First-principles data

When SbInSe2Te (space group R3m) is calculated with HSE06 (remark: doubtful: the step to a band edge, which was taken from another method's bands, may not hold here), the calculated smallest direct gap is 0.546 eV.